{"formula": "gas-phase dissociative electron attachment e⁻ + InMe2Et → InMe2⁻ + C2H5", "xc": "ωB97M-V//ωB97X-D3(BJ)", "remark": "not checked against measurements", "0 K thermochemical limit for the reaction [eV]": 1.26}
{"formula": "bixbyite In₂O₃", "sg": "Ia3̄, no. 206", "case": "Ni atom occupying an In lattice site, charge 0, spin 1/2, on the In site with 6 O at a mean 2.18 Å, about Ci symmetry", "xc": "DFT-HSE06", "sum of In atomic spin populations [electrons]": 0.01, "sum of Ni atomic spin populations [electrons]": 1.01, "sum of O atomic spin populations [electrons]": -0.03}
{"formula": "Ru_5 on graphene", "case": "before reaction with the surface", "xc": "DFT-PBEsol", "remark": "the same calculation in r2SCAN+rVV10 missed its lab check; the program warned about an electronic state", "energy of the heaped or upright form less the flat-lying form [eV]": -1.56}
{"formula": "gas-phase protolytic ligand exchange between TiI₄ and HN(CH₃)₂ forming Ti(N(CH₃)₂)I3 and HI", "xc": "transition-state theory with Eckart tunneling on ωB97M-V//ωB97X-D3(BJ)", "remark": "this method missed its lab check on rates", "log₁₀ of the rate coefficient in cm³ molecule⁻¹ s⁻¹ at 100 °C in the high-pressure limit": -17.4, "log₁₀ of the rate coefficient in cm³ molecule⁻¹ s⁻¹ at 200 °C in the high-pressure limit": -16.6, "log₁₀ of the rate coefficient in cm³ molecule⁻¹ s⁻¹ at 300 °C in the high-pressure limit": -16.0, "log₁₀ of the rate coefficient in cm³ molecule⁻¹ s⁻¹ at 400 °C in the high-pressure limit": -15.6}
{"formula": "clean RuAl(110)", "case": "Cl atom (bonded to B) of intact adsorbed BCl3, 1.00 nm⁻² coverage", "xc": "RPBE ΔSCF on r2SCAN+rVV10 geometries", "remark": "its lab check passed, but had no case like this; at best metastable, as a reacted form is lower; a charge-transfer final state, so the main line may lie higher", "Cl 2p3/2 BE (vs. EF, one-point calibration to experiment) [eV]": 200.65}
{"formula": "ε-HfH₂", "sg": "I4/mmm, no. 139", "case": "r2SCAN-optimized geometry", "xc": "HSE06 + Boltzmann transport with a constant mean free path", "remark": "the same calculation in r2SCAN missed its lab check", "single-band carrier concentration at 295 K from the absolute value of the mean RH [×10²² cm⁻³]": 1.52, "Hall mobility μH at 295 K per nanometer of mean free path [cm²/Vs]": 2.20}
{"formula": "HfO2", "sg": "Pca21", "case": "interstitial Ag", "xc": "DFT-r2SCAN", "nearest-neighbor Ag-O distance (charge state +3) [Å]": 1.95, "nearest-neighbor Ag-O distance (charge state +2) [Å]": 2.01, "nearest-neighbor Ag-O distance (charge state +1) [Å]": 2.10, "nearest-neighbor Ag-O distance (charge state -1) [Å]": 2.29}
{"formula": "MoSi₂", "sg": "I4/mmm, no. 139", "case": "exchange of a host Mo atom with a neighboring Mo vacancy, migration path of 3.2 Å, initial-to-final site vector (0, -1, 0) in crystal coordinates", "xc": "RPBE + a wind-force scattering model", "remark": "the same calculation in r2SCAN missed its lab check; the scattering model may not suit this case; may be far off, as the crystal has few carriers; its sign is often wrong in transition metals", "electron-wind coefficient K = Z*_wind ρ for current along the jump (negative for a push along the electron flow) [μΩ cm]": -2404}
{"formula": "gaseous GeMe3(SiH3)", "case": "name: trimethyl(silyl)germane", "xc": "PBE0-D3(BJ)//ωB97X-D3(BJ)", "remark": "not checked against measurements", "ionisation energy (vertical) [eV]": 9.25, "adiabatic ionization potential [eV]": 8.35}
{"formula": "MoCl₅* dissociation to MoCl₄* + Cl* on O/Mo(110) with 10.7 O atoms/nm²", "case": "lateral cell area: 1.12 nm²", "xc": "harmonic transition-state theory on RPBE//rev-vdW-DF2", "remark": "the layer rearranges into a higher form than its reference, and a lower one may exist; it may split as it lands; the layer has a lower arrangement that the search missed; further bonds break past the saddle", "log10(kf/s⁻¹) at 200 °C": 6.1, "log10(kf/s⁻¹) at 300 °C": 7.3, "log10(kf/s⁻¹) at 400 °C": 8.2}
{"formula": "the aqueous cleavage of the Si-Si bond of SiH(SiH3)2-SiH3 (a cluster model of silicon) by water (helped by H3PO4)", "case": "3 further explicit waters, etchant at 1 mol/L, associative path", "xc": "ωB97M-V/SMD//B3LYP-D4", "remark": "this method missed its lab check", "gas-phase electronic contribution to ΔG‡ at 25 °C [kJ mol⁻¹]": 146.5, "continuum solvation component of the Gibbs free energy barrier at 25 °C [kJ mol⁻¹]": -39.3, "zero-point component ΔE_ZPE of the Gibbs activation energy at 25 °C [kJ mol⁻¹]": -3.0, "thermal enthalpy contribution to ΔG‡ at 25 °C [kJ mol⁻¹]": -2.0, "entropic contribution (−TΔS‡) to the Gibbs free energy of activation at 25 °C [kJ mol⁻¹]": 59.5}
{"formula": "SiF4 adsorbed on Ir(211)", "xc": "optB88-vdW//rev-vdW-DF2", "remark": "the same calculation in rev-vdW-DF2 missed its lab check", "Ead (negative = bound) [eV]": -0.33, "formation energy referenced to gas-phase HF, SiH₄ and H₂ [eV]": -5.69}
{"formula": "CdS", "sg": "P6₃mc, no. 186", "case": "slip by 1/3[1̄21̄0] on the (101̄0) plane, interplanar spacing at the slip plane 2.36 Å, 2% biaxial compressive strain in the slip plane", "xc": "PBEsol on r2SCAN geometries", "remark": "not checked against measurements", "unstable stacking fault energy γ_usf with relaxation only normal to the slip plane [mJ/m²]": 467}
{"formula": "an isolated pair of neutral Te and W atoms", "case": "lowest electronic state found, head-on collision, by centre-of-mass energy", "xc": "scalar-relativistic PBE0", "remark": "not checked against measurements", "classical turning point at 300 eV [Å]": 1.000, "classical turning point at 1000 eV [Å]": 0.747, "classical turning point at 3000 eV [Å]": 0.551}
{"formula": "quartz (SiO₂)", "sg": "P3₂21, no. 154", "case": "complex of a C atom occupying a Si lattice site and a P atom occupying a Si lattice site, charge 0, spin 1/2, about C1 symmetry, nucleus: Si with 4 O at 1.61 to 1.63 Å, 2.7 Å from the atom with the most spin", "xc": "DD-PBE0 on HSE06 geometries", "remark": "this charge is never the stable one; the isotropic part lacks core polarization", "isotropic hyperfine interaction with the ²⁹Si nucleus [MHz]": -3.55, "anisotropic ²⁹Si hyperfine constant b (A∥ = a + 2b) [MHz]": -1.36}
{"formula": "amorphous In-Ga-Zn oxide (In:Ga:Zn = 1:3:2)", "case": "Ga atom (bonded to 4 O; 3.84 Å from the defect) at an O vacancy (charge +2; the missing O was bonded to 2 Ga and 1 Zn; nearest metals Ga at 2.3 Å, Zn at 2.7 Å, Ga at 3.2 Å, Ga at 3.4 Å and Zn at 3.5 Å)", "xc": "LAK on r2SCAN geometries", "remark": "such values missed their lab check; a learned potential made the glass", "quadrupole interaction constant C_Q of the ⁷¹Ga nucleus [MHz]": -14.1}